Computed values

We ran LAK on r2SCAN geometries on an O atom (bonded to 2 Ga and 1 Zn; 3.17 Å from the defect) at an O vacancy holding two H (charge +2; as one H on metal and a hydroxyl; the missing O was bonded to 1 In, 1 Ga and 1 Zn; nearest metals Ga at 1.8 Å, In at 2.1 Å, Zn at 2.6 Å, Ga at 3.1 Å and Zn at 3.8 Å) in InGaZnO4 in a low-density amorphous state at 4.75 g/cm³ (remark: such values missed their lab check; a learned potential made the glass) and found that its C_Q (e²qQ/h) of ¹⁷O is 4.40 MHz.